Simulation summary

Crystal & System & Method & Remark & Shortest Sb-Sb distance in the cluster [Å] & d$_{min}$ to surface H [Å] & q$_B$(cluster) [e] & net Hirshfeld spin moment of the cluster [Bohr magnetons] & Adhesion energy relative to the free cluster frozen in its supported geometry (positive = bound) [eV] \\
\hline
a 3-atom Sb cluster on TiN(111), with a full layer of NH in the places of the next N & lowest heaped or upright form & r²SCAN+rVV10 & an idealized termination & 2.73 & 2.87 & -0.35 & 1.5 & 0.83 \\
Sb ad-cluster of 5 atoms on Si(111) with full H termination, one H to each top Si atom & lowest-energy non-flat-lying structure & r²SCAN+rVV10 & - & 2.81 & 3.06 & 0.07 & 0.9 & 0.50 \\